## amorphous Al60Ba40 oxide
r²SCAN+rVV10 results
remark: a learned potential made the glass; this method failed its lab check; its conductivities tend to be low
Allen-Feldman thermal conductivity (100 K): 0.348 W/(m K)
Allen-Feldman thermal conductivity (150 K): 0.467 W/(m K)
Allen-Feldman thermal conductivity (200 K): 0.548 W/(m K)
Allen-Feldman thermal conductivity (250 K): 0.606 W/(m K)
Allen-Feldman thermal conductivity (400 K): 0.700 W/(m K)
Allen-Feldman thermal conductivity (500 K): 0.730 W/(m K)

## amorphous Hf$_{0.57}$Ba$_{0.43}$O$_{1.57}$
r²SCAN+rVV10 results
remark: a learned potential made the glass; this method failed its lab check; its conductivities tend to be low
Allen-Feldman thermal conductivity at 300 K: 0.568 W/(m K)
thermal diffusivity at 300 K: 0.281 mm²/s

## amorphous C$_{0.74}$H$_{0.26}$ (density 2.630 g/cm³)
r²SCAN+rVV10 results
remark: a learned potential made the glass; the glass is under strong stress; this method failed its lab check; its conductivities tend to be low
Allen-Feldman thermal conductivity (100 K): 0.421 W/(m K)
Allen-Feldman thermal conductivity (150 K): 0.784 W/(m K)
Allen-Feldman thermal conductivity (200 K): 1.15 W/(m K)
Allen-Feldman thermal conductivity (250 K): 1.47 W/(m K)
Allen-Feldman thermal conductivity (400 K): 2.19 W/(m K)
Allen-Feldman thermal conductivity (500 K): 2.48 W/(m K)

## amorphous Hf$_{0.53}$Zr$_{0.47}$O$_x$N$_y$ (N/(N+O) = 0.13)
r²SCAN+rVV10 results
remark: a learned potential made the glass
density: 7.73 g/cm³

## amorphous Ge44Si26Se30
r²SCAN+rVV10 results
remark: a learned potential made the glass; its conductivities tend to be high
Cahill-Pohl minimum thermal conductivity at 300 K: 0.56 W/(m K)
Cahill-Pohl minimum thermal conductivity at high temperature: 0.59 W/(m K)
longitudinal speed of sound: 4.09 km/s
transverse speed of sound: 2.38 km/s

## amorphous Ge$_{35}$S$_{65}$
r²SCAN+rVV10 results
remark: a learned potential made the glass
harmonic heat capacity (500 K): 0.514 J/(g K)
harmonic heat capacity (600 K): 0.522 J/(g K)

## amorphous Si$_{0.78}$C$_{0.22}$ (density 2.515 g/cm³)
r²SCAN+rVV10 results
remark: a learned potential made the glass
harmonic heat capacity (500 K): 0.891 J/(g K)
harmonic heat capacity (600 K): 0.925 J/(g K)

## amorphous Ge45Se55
r²SCAN with HSE06's shift results
remark: a learned potential made the glass; this method failed a lab check: Tauc gap, between like materials
calculated Tauc gap: 1.141 eV